{"compound": "ordered Cd0.75Zn0.25S", "space_group": "No. 215", "method": "r²SCAN", "atomic volume [Å3/atom]": 23.7}
{"compound": "BaScO2I", "space_group": "Cmcm", "method": "GGA-PBEsol", "atomic volume [Å3/atom]": 23.4}